Calculated properties

* monoclinic Nb4Ni2In5 in P2/m: r2SCAN σ_abs/V for a small spherical nanoparticle in water at λ = 400–700 nm 12 μm²/μm³, σ_abs/V for a small spherical nanoparticle in water at λ = 700–1350 nm 4.0 μm²/μm³
* triclinic HgAl2TeSe3 in P1: r2SCAN+rVV10 shifted to the HSE06 gap calculated offset of the absorption onset above the band gap 0.14 eV, threshold energy for direct absorption of 10 per micrometer 2.98 eV, α_dir(589 nm) 0.00 per μm, photovoltaic efficiency limit of a 0.5 μm film from direct optical transitions 15.8 %
* tetragonal Ba2LaFe3O8 in P4/mmm: r2SCAN+U separation of the two highest valence bands in the VBM spin channel 0.98 eV
* monoclinic Sr3RhSn3 in C2/m: r2SCAN modulus of elasticity in shear 22.2 GPa, elastic modulus (E) 57.1 GPa, ν 0.29, mass density 5.64 g cm⁻³, modulus of hydrostatic compression 44.1 GPa, universal anisotropy factor AU 0.44
* tetragonal Y2IrAu3Al4 in P-4m2: r2SCAN occupation n_3p per Al atom 2.4, centroid of the occupied Al 3p PDOS (EF = 0) -3.48 eV
* tetragonal Rb2MgTiS4 in I-4: r2SCAN+rVV10 hull distance 79 meV per atom, E_coh per atom 4.14 eV/atom, mass density 2.71 g cm⁻³
* triclinic MgMn5Ti(PO4)6 in P1: r2SCAN+U volume per atom 12.6 Å³ per atom
* MgIrCuZn in F-43m: r2SCAN color coordinate L* 84, CIELAB a* (+ red, − green) 0.00, colour coordinate b* 9, C* value in CIELAB color space 9
* cubic TiAuIn in F-43m: HSE06 calculated minimum direct band gap 1.16 eV, calculated Eg^SOC 0.67 eV, calculated SOC-corrected minimum direct gap 1.07 eV
* cubic SrPd3Rh4O12 in Im-3: r2SCAN occupation n_4d per Pd atom 8.4, centroid of the occupied Pd 4d PDOS (EF = 0) -2.34 eV, occupation n_4d per Rh atom 7.1, centroid of the occupied Rh 4d PDOS (EF = 0) -3.16 eV, occupation n_2p per O atom 4.9, centroid of the occupied O 2p PDOS (EF = 0) -4.31 eV
* hexagonal PtIn in P63/mmc: r2SCAN nearest-neighbour Pt–In distance 2.75 Å
* orthorhombic Ca3CoN3 in Cmcm: r2SCAN ΔHf -0.83 eV/atom
* SrPt2GaGe in P4/nmm: r2SCAN ε2 at 0.5 eV excluding the intraband (Drude) term 76, ε2 at 0.75 eV excluding the intraband (Drude) term 49, ε2 at 1 eV excluding the intraband (Drude) term 33, ε2 at 1.25 eV excluding the intraband (Drude) term 20, ε2 at 1.5 eV excluding the intraband (Drude) term 15, ε2 at 2 eV excluding the intraband (Drude) term 9.4
* monoclinic NiPd3Sn6 in P21/c: r2SCAN nearest-neighbour Ni–Sn distance 2.50 Å, nearest-neighbour Pd–Sn distance 2.65 Å
* Tl2CeCl6 in P21/c: r2SCAN+rVV10 occupation n_6s per Tl atom 2.0, occupied Tl 6s band center relative to the valence band maximum -2.65 eV, occupation n_6p per Tl atom 0.7, occupation n_5d per Ce atom 2.0, occupation n_4f per Ce atom 1.0, occupied Ce 4f band center relative to the valence band maximum -1.10 eV
* Cu2HgMnSe4 in I-42m: r2SCAN average QTAIM charge of Cu 0.51 e, average QTAIM charge of Hg 0.41 e, average QTAIM charge of Mn 1.10 e, average QTAIM charge of Se -0.63 e
* Ag2GaSe3 in Cc: r2SCAN+rVV10 modulus of elasticity in shear 9.2 GPa, elastic modulus (E) 26.2 GPa, ν 0.43, mass density 5.83 g cm⁻³, modulus of hydrostatic compression 59.2 GPa, universal anisotropy factor AU 2.8
* cubic HfCo5 in F-43m: r2SCAN volume per atom 12.5 Å³ per atom
* tetragonal Y4Al2O in I4/mmm: r2SCAN reflectivity (450 nm) 47 %, reflectivity (550 nm) 45 %, reflectivity (633 nm) 54 %, reflectivity (650 nm) 54 %
* tetragonal NbPt6Cu in P4/mmm: r2SCAN Cu quadrupolar coupling constant CQ (absolute value) 10.8 MHz, maximum copper nuclear quadrupole resonance (NQR) frequency 5.41 MHz
* ScMo2Fe9 in R-3m: r2SCAN EFG tensor eigenvalue Vzz for Sc 2.97 ×10²¹ V/m², EFG asymmetry (Sc) 0.00, Sc quadrupolar coupling constant CQ (absolute value) 15.8 MHz, maximum scandium nuclear quadrupole resonance (NQR) frequency 3.39 MHz, EFG tensor eigenvalue Vzz for Mo 4.20 ×10²¹ V/m², EFG asymmetry (Mo) 0.00
* monoclinic Sr8Mn3N8 in C2/m: HSE06 calculated Eg (one spin channel) 1.18 eV
* monoclinic CaSc3Zr2N6 in C2/m: r2SCAN reflectivity (450 nm) 27 %, reflectivity (550 nm) 22 %, reflectivity (633 nm) 15 %, reflectivity (650 nm) 14 %
* triclinic C14H12CuN2O8S2 in P-1: r2SCAN+rVV10 VB effective density of states at 300 K 3.3e+20 per cm³, separation of the two highest valence bands in the VBM spin channel 0.01 eV, depth of the opposite-spin valence-band top below the VBM 0.11 eV